Calculated properties

GeS₂ glass, one Kr atom, at the migration bottleneck of one glass model, centred 1.94 Å from the nearest atom before gas insertion, tightest contact 3.22 Å from guest Kr to host S by rev-vdW-DF2 on r²SCAN+rVV10 geometries (remark: not checked against measurements; a learned potential made the glass) → gas permeation barrier, taken as the maximum insertion energy along the easiest path through the glass with respect to the free gas 0.95 eV, Ea for diffusion (highest transition state on the easiest route through the glass vs. the most stable site) 1.10 eV
Ta₃N₅ glass, one He atom, at one cell's bottleneck, in a ring of 4 Ta and 4 N atoms, centred 1.66 Å from the nearest atom of the undisturbed glass, closest contact He to N 1.94 Å by PBE0-D3(BJ) on r²SCAN+rVV10 geometries (remark: not checked against measurements; a learned potential made the glass) → gas permeation barrier, taken as the maximum insertion energy along the easiest path through the glass with respect to the free gas 1.90 eV
MgSiO₃ glass, one triplet O2 molecule by r²SCAN+rVV10 (remark: not checked against measurements; a learned potential made the glass; the search can miss sites where the gas takes an electron or reacts; in some cells a lower path may be missing, or counted from a lower form of the glass, or the gas is partly an ion, which semilocal DFT favours) → overall permeation barrier along the optimal minimum-energy path (MEP) through the glass, referenced to the isolated gas species (5-cell median) 2.62 eV, permeation activation energy EP including zero-point energy (highest point of the easiest path across the glass, gas-phase reference, 5-cell median) 2.67 eV, median migration energy Em of 5 model cells (deepest site to the peak of the lowest-barrier path across the glass) 2.35 eV, ZPE-corrected diffusion barrier (highest point on the lowest-barrier path through the glass, relative to the most stable site, median of 5 cells) 2.38 eV
Al₂O₃ glass, one triplet O2 molecule, at the migration bottleneck of one glass model, centred 1.27 Å from the nearest atom before gas insertion, tightest contact 2.14 Å from guest O to host O by r²SCAN on r²SCAN+rVV10 geometries (remark: not checked against measurements; a learned potential made the glass; bonds of the glass change; the search can miss sites where the gas takes an electron or reacts; for the intact gas, which may also react with the glass; the gas only turns or shifts at the saddle; the gas is partly an ion, which semilocal DFT favours; the barrier is only a lower bound for its path; a lower path may be missing) → gas permeation barrier, taken as the maximum insertion energy along the easiest path through the glass with respect to the free gas 5.10 eV, Ea for diffusion (highest transition state on the easiest route through the glass vs. the most stable site) 4.35 eV
Si₄O₅N₂ glass, one Cl2 molecule, at one cell's bottleneck, in a ring of 7 Si, 3 N and 4 O atoms, centred 2.13 Å from the nearest atom of the undisturbed glass, closest contact Cl to O 2.57 Å by PBE0-D3(BJ) on r²SCAN+rVV10 geometries (remark: not checked against measurements; a learned potential made the glass; for the intact gas, which may also react with the glass) → gas permeation barrier, taken as the maximum insertion energy along the easiest path through the glass with respect to the free gas 4.18 eV, Ea for diffusion (highest transition state on the easiest route through the glass vs. the most stable site) 4.13 eV
Y₂O₃ glass, one Ar atom, at the migration bottleneck of one glass model, centred 1.89 Å from the nearest atom before gas insertion, tightest contact 2.43 Å from guest Ar to host O by r²SCAN on r²SCAN+rVV10 geometries (remark: not checked against measurements; a learned potential made the glass; bonds of the glass change; the gas only turns or shifts at the saddle; the barrier is only a lower bound for its path; a lower path may be missing) → gas permeation barrier, taken as the maximum insertion energy along the easiest path through the glass with respect to the free gas 4.28 eV, Ea for diffusion (highest transition state on the easiest route through the glass vs. the most stable site) 2.91 eV
GeSe₂ glass, one HCl molecule, at the migration bottleneck of one glass model, centred 1.69 Å from the nearest atom before gas insertion, tightest contact 2.20 Å from guest H to host Se by rev-vdW-DF2 on r²SCAN+rVV10 geometries (remark: not checked against measurements; a learned potential made the glass; the gas only turns or shifts at the saddle; the barrier is only a lower bound for its path; a lower path may be missing; the top is approximate, as no saddle converged) → gas permeation barrier, taken as the maximum insertion energy along the easiest path through the glass with respect to the free gas 0.66 eV
silicon-rich hydrogenated amorphous silicon nitride (SiN:H) with 13% H (modelled as Si52N56H16), one H2 molecule by PBE0-D3(BJ) on r²SCAN+rVV10 geometries (remark: not checked against measurements; the glass is a bond-switching model; in some cells what the saddle joins is unconfirmed, or a lower path may be missing, or the top is approximate, as no saddle converged) → overall permeation barrier along the optimal minimum-energy path (MEP) through the glass, referenced to the isolated gas species (5-cell median) 1.43 eV, median migration energy Em of 5 model cells (deepest site to the peak of the lowest-barrier path across the glass) 1.48 eV
TiSi₂O₆ glass, one HCl molecule, at one cell's bottleneck, in a ring of 3 Ti, 3 Si and 6 O atoms, centred 2.05 Å from the nearest atom of the undisturbed glass, closest contact H to O 2.16 Å by r²SCAN+rVV10 (remark: not checked against measurements; a learned potential made the glass; for the intact gas, which may also react with the glass) → gas permeation barrier, taken as the maximum insertion energy along the easiest path through the glass with respect to the free gas 1.51 eV, Ea for diffusion (highest transition state on the easiest route through the glass vs. the most stable site) 1.97 eV, ZPE correction to the permeation barrier 0.08 eV
GeSe glass, one H2O molecule, at the migration bottleneck of one glass model, centred 1.98 Å from the nearest atom before gas insertion, tightest contact 2.06 Å from guest H to host Se by r²SCAN on r²SCAN+rVV10 geometries (remark: not checked against measurements; a learned potential made the glass; a lower path may be missing) → gas permeation barrier, taken as the maximum insertion energy along the easiest path through the glass with respect to the free gas 0.81 eV, Ea for diffusion (highest transition state on the easiest route through the glass vs. the most stable site) 1.09 eV
amorphous Y2Si2O7, one triplet O2 molecule, at one cell's bottleneck, in a ring of 2 Y, 4 Si and 6 O atoms, centred 1.34 Å from the nearest atom of the undisturbed glass, closest contact O to O 2.39 Å by r²SCAN+rVV10 (remark: not checked against measurements; a learned potential made the glass; bonds of the glass change; the search can miss sites where the gas takes an electron or reacts; a lower path may be missing) → gas permeation barrier, taken as the maximum insertion energy along the easiest path through the glass with respect to the free gas 2.35 eV, Ea for diffusion (highest transition state on the easiest route through the glass vs. the most stable site) 2.22 eV, ZPE correction to the permeation barrier 0.05 eV
amorphous Si:H at 10 at.% H concentration (cell composition H₁₂Si₁₀₈), one Xe atom, at one cell's bottleneck, in a ring of 16 Si atoms, centred 1.33 Å from the nearest atom of the undisturbed glass, closest contact Xe to H 2.43 Å by PBE0-D3(BJ) on r²SCAN+rVV10 geometries (remark: not checked against measurements; a learned potential made the glass) → gas permeation barrier, taken as the maximum insertion energy along the easiest path through the glass with respect to the free gas 2.81 eV, Ea for diffusion (highest transition state on the easiest route through the glass vs. the most stable site) 2.45 eV
Al₃O₃N glass, one triplet O2 molecule by PBE0-D3(BJ) on r²SCAN+rVV10 geometries (remark: not checked against measurements; a learned potential made the glass; the search can miss sites where the gas takes an electron or reacts; for the intact gas, which may also react with the glass; may be too low, as a cell with no path isn't counted; in some cells the gas reacts beyond the saddle, or the gas is partly an ion, which semilocal DFT favours, or some of the gas's spin passes to the glass, or the barrier is only a lower bound for its path, or a lower path may be missing) → overall permeation barrier along the optimal minimum-energy path (MEP) through the glass, referenced to the isolated gas species (4-cell median) 4.94 eV